Computed values

compound, system, functional, remark, ²⁹Si A-tensor principal component of least magnitude [MHz], intermediate-magnitude principal value of the ²⁹Si hyperfine tensor [MHz], ²⁹Si HF tensor principal value Aii (largest in magnitude) [MHz]
diamond cubic Si, "substitutional Au impurity (Au_Si), charge +1, spin 1, about Cs symmetry, nucleus: Si with 4 Si at 2.35 to 2.36 Å, 5.95 Å from the atom with the most spin, mean of 2 alike", DFT-HSE06, the ground state is unsure; the isotropic part lacks core polarization, -5.61, -5.76, -11.9